crystal, system, method, remark, result
TiCl₄ adsorbed on Si-terminated TiSi₂(111) (Strukturbericht C54), -, rev-vdW-DF2, -, shortest bond from adsorbate Ti to surface Si 2.52 Å; shortest bond from adsorbate Ti to surface Ti 3.34 Å; shortest bond from adsorbate Cl to surface Ti 2.56 Å; longest Ti-Cl bond length within the adsorbate 2.46 Å
clean (111) surface of copper in comparison with amorphous HfO₂ bearing 6.7 OH per square nanometer, "initial uptake of HfCl4 after the inhibitor bis(dimethylamino)dimethylsilane (100 Pa; a full layer wherever it stays), under 10 Pa of precursor", transition-state theory on r²SCAN+rVV10 (no better than guessing on published processes), "this method missed its lab check on sticking probabilities; first steps on ideal surfaces, not a film's selectivity; one patch of a glass that a learned potential made; the limits are for a further step that takes 1 s or no time; this approach missed its lab check on selectivity; uptake on HfO2 may be too high", lower limit of log10 of the uptake rate on Cu(111) over that on HfO2 (150 °C) -3.0; lower limit of log10 of the uptake rate on Cu(111) over that on HfO2 (250 °C) -5.5; lower limit of log10 of the uptake rate on Cu(111) over that on HfO2 (350 °C) -7.1; upper limit of log10 of the uptake rate on Cu(111) over that on HfO2 (150 °C) 0.0; upper limit of log10 of the uptake rate on Cu(111) over that on HfO2 (250 °C) 0.0; upper limit of log10 of the uptake rate on Cu(111) over that on HfO2 (350 °C) 0.1